Ta3Nb4B4C4 [Immm], (001) surface | RPBE (remark: on (001), O next to Nb, H to C) | RPBE dissociative adsorption energy of H<sub>2</sub>O (adjacent fragments) 0.14 eV
Al8 C8 La3 [P-3m1] | r2SCAN meta-GGA | K<sub>0</sub> 133 GPa